First-principles data

Task: estimate the PBEsol result for barium yttrium tantalate (Ba<sub>2</sub>YTaO<sub>6</sub>) (space group C2/m) (remark: doubtful).
Answer: hole mass (harmonic mean over directions) 6.037 m_e

Task: estimate the r2SCAN+rVV10 result for Pb<sub>2</sub>NiF<sub>6</sub> (space group P-3).
Answer: hole mass (harmonic mean over directions) 3.985 m_e and largest spin moment on one atom 1.744 μB

Task: estimate the PBEsol result for LuGa<sub>2</sub>N<sub>3</sub> (space group Imm2).
Answer: hole mass (harmonic mean over directions) 1.317 m_e, shear modulus (Hill average) 56.18 GPa, Young's modulus (Hill average) 150.9 GPa, Poisson's ratio (Hill average) 0.343 and longitudinal speed of sound in a polycrystal 5.543 km/s

Task: estimate the r2SCAN result for ordered Hg<sub>0.2</sub>Zn<sub>0.8</sub>Te (space group Imm2).
Answer: hole mass (harmonic mean over directions) 0.222 m_e

Task: estimate the r2SCAN+D3(BJ)-ATM result for SrCdSn<sub>2</sub>O<sub>6</sub> (space group R3).
Answer: hole mass (harmonic mean over directions) 2.137 m_e, highest zone-centre vibration of the computed cell 639.4 cm⁻¹ and energy of mixing from CdSnO3 and SrSnO3 in the R-3 structure -1.164 meV/atom

Q: What does r2SCAN give for Cd3HgS2Se2 (space group P3m1)?
A: The hole mass (harmonic mean over directions) is 0.203 m_e.

Task: estimate the rVV10 result for H<sub>2</sub>Sn<sub>2</sub>SOI<sub>2</sub> (space group Cm) (remark: doubtful).
Answer: hole mass (harmonic mean over directions) 0.861 m_e

Task: estimate the LDA result for VGe<sub>2</sub>I<sub>6</sub> (space group C2/m).
Answer: hole mass (harmonic mean over directions) 1.129 m_e and largest spin moment on one atom 3.105 μB

Q: What does r2SCAN give for ordered Sc<sub>0.375</sub>In<sub>0.375</sub>Al<sub>0.25</sub>N (space group P2/m) (remark: doubtful)?
A: The hole mass (harmonic mean over directions) is 0.610 m_e.

Q: What does PBEsol give for Ga<sub>6</sub>AlP<sub>3</sub>As<sub>4</sub> (space group R3m)?
A: The hole mass (harmonic mean over directions) is 0.166 m_e, the shear modulus (Hill average) is 46.27 GPa, the Young's modulus (Hill average) is 115.3 GPa, the elastic constant C11 is 145.5 GPa and the elastic constant C12 is 44.98 GPa.

Q: What does r2SCAN+rVV10 give for Ag<sub>3</sub>Sb<sub>11</sub> (space group Cm)?
A: The hole mass (harmonic mean over directions) is 0.350 m_e.

Q: What does rSCAN give for Li<sub>2</sub>CdSiSe<sub>4</sub> (space group I-42m)?
A: The hole mass (harmonic mean over directions) is 1.281 m_e.

Q: What does PBEsol give for Mg3CdO4 (space group R-3m) (remark: doubtful)?
A: The hole mass (harmonic mean over directions) is 0.947 m_e.

Task: estimate the HSE06 result for Li<sub>3</sub>VS<sub>2</sub>Se<sub>2</sub> (space group Cmm2) (remark: doubtful).
Answer: hole mass (harmonic mean over directions) 1.562 m_e

Task: estimate the r2SCAN result for SnZn<sub>4</sub>Se<sub>5</sub> (space group I-4).
Answer: hole mass (harmonic mean over directions) 0.967 m_e

Q: What does r2SCAN give for RbBiSeTe (space group R3m) (remark: doubtful)?
A: The hole mass (harmonic mean over directions) is 1.374 m_e.

Task: estimate the LDA result for ordered ScIn<sub>0.5</sub>Ga<sub>0.5</sub>O<sub>3</sub> (space group P-3m1).
Answer: hole mass (harmonic mean over directions) 0.697 m_e

Q: What does r2SCAN give for Ba<sub>3</sub>Sr<sub>3</sub>P<sub>3</sub>I<sub>2</sub>Cl (space group Cm) (remark: doubtful)?
A: The hole mass (harmonic mean over directions) is 2.832 m_e.

Task: estimate the r2SCAN+SOC result for ordered Mg<sub>0.5</sub>Cd<sub>0.5</sub>SnP<sub>2</sub> (space group I-4).
Answer: hole mass (harmonic mean over directions) 0.261 m_e

Q: What does r2SCAN give for InSiCN (space group P3m1)?
A: The hole mass (harmonic mean over directions) is 0.540 m_e.

Q: What does r2SCAN give for KLa2TaS4O2 (space group P-1) (remark: doubtful)?
A: The hole mass (harmonic mean over directions) is 2.170 m_e.

Task: estimate the LDA result for Sr<sub>2</sub>AgAuO<sub>4</sub> (space group C2/m) (remark: doubtful).
Answer: hole mass (harmonic mean over directions) 1.464 m_e

Q: What does PBEsol give for KAlSbH (space group R3m)?
A: The hole mass (harmonic mean over directions) is 0.261 m_e, the shear modulus (Hill average) is 16.01 GPa, the Young's modulus (Hill average) is 40.24 GPa, the elastic constant C11 is 65.59 GPa and the elastic constant C12 is 23.39 GPa.

Q: What does rMS-RPBEl give for BaHgS<sub>2</sub> (space group R-3m)?
A: The hole mass (harmonic mean over directions) is 0.931 m_e.

Q: What does r2SCAN give for BaIn<sub>2</sub>P<sub>2</sub> (space group R-3m)?
A: The hole mass (harmonic mean over directions) is 0.115 m_e.

Task: estimate the LDA result for Sb<sub>2</sub>SnSe<sub>5</sub> (space group P1) (remark: doubtful).
Answer: hole mass (harmonic mean over directions) 0.953 m_e

Q: What does PBEsol give for ordered In<sub>0.2</sub>Ga<sub>0.8</sub>P<sub>0.2</sub>As<sub>0.8</sub> (space group Cm)?
A: The hole mass (harmonic mean over directions) is 0.068 m_e and the highest zone-centre vibration of the computed cell is 345.7 cm⁻¹.

Q: What does HSE06 give for In<sub>4</sub>HfO<sub>8</sub> (space group C2/m) (remark: doubtful)?
A: The hole mass (harmonic mean over directions) is 1.063 m_e.

Task: estimate the r2SCAN+D3(BJ)-ATM result for HfSi<sub>2</sub>C<sub>3</sub> (space group P3m1).
Answer: hole mass (harmonic mean over directions) 2.215 m_e

Q: What does LDA give for Ca2GeI6 (space group R-3m) (remark: doubtful)?
A: The hole mass (harmonic mean over directions) is 1.647 m_e.

Task: estimate the vdW-DF3-opt2 result for MgBeZn<sub>2</sub>O<sub>4</sub> (space group I-42m).
Answer: hole mass (harmonic mean over directions) 0.830 m_e

Task: estimate the r2SCAN result for ZnAlBS<sub>4</sub> (space group I-4).
Answer: hole mass (harmonic mean over directions) 1.185 m_e